DFT results

Formula  Space group  Method  Result
BiI2Br  Pnma  r2SCAN+D3  calculated band gap 1.93 eV
NiMnF6  R-3  r2SCAN+U  formation energy -2.46 eV per atom
rubidium auride  Pm-3m  G0W0 from r2SCAN (with r2SCAN's spin-orbit coupling added)  calculated least direct gap by G0W0 with spin-orbit coupling 2.33 eV; calculated excess of the least direct gap over the band gap by G0W0 with spin-orbit coupling 1.02 eV
H3KNa2  P-3m1  rev-vdW-DF2  density 1.48 g/cm³; energy above competing phases 29 meV/atom